Simulation summary

hcp Fe, substitutional scandium impurity, 1 out of 36 by r2SCAN (remark: doubtful: the cells may be in different spin or electronic states, so their differences needn't come from the stated change) -> substitution energy -16.7 eV
ZnAs2 in P2_1/c, substitutional antimony impurity at the zinc site (site 2 of 2), 1 out of 8 by r2SCAN (remark: doubtful) -> substitution energy 2.2 eV
AuAg4Ga in Amm2, Sn substituting for Ga, 1 in 6 by r2SCAN+SOC (remark: doubtful: it includes the strain energy of another functional's geometry) -> substitution energy 0.3 eV
Hf3CSb in Cmcm, substitutional boron impurity at the carbon site, 1 out of 6 by rMS-RPBEl (remark: doubtful: it includes the strain energy of another functional's geometry) -> substitution energy 0.7 eV